Simulation summary

Calculations on Sc migration by the vacancy mechanism in ZrB2 in P6/mmm (on Zr's site, paired with a vacancy of Zr) with optB86b-vdW on r2SCAN geometries (remark: not checked against measurements; activation energies built on it missed their lab check) yield a migration barrier (within the (001) plane) of 5.84 eV, a upper bound on the migration barrier (in all three dimensions) of 8.35 eV and a top of the highest hop in which the guest moves (above the lowest guest-vacancy pair) of 4.78 eV.
Calculations on the elementary step SiH4(ads) + Cl(ads) → SiH3(ads) + HCl(ads) on Si-terminated NiSi2(111) at a precoverage of 9.5 Cl nm⁻² (1.15 nm² cell) with harmonic transition-state theory on rev-vdW-DF2 (remark: this method missed its lab check on clean surfaces' barriers; the surface itself rearranges; the barrier may be too high, as the path starts above the reactants' lowest state; the layer rearranges into a higher form than its reference, and a lower one may exist) yield a log10 of the forward rate constant in s⁻¹ (200 °C, per site at unit coverages) of -20.2, a log10 of the forward rate constant in s⁻¹ (300 °C, per site at unit coverages) of -14.9 and a log10 of the forward rate constant in s⁻¹ (400 °C, per site at unit coverages) of -11.2.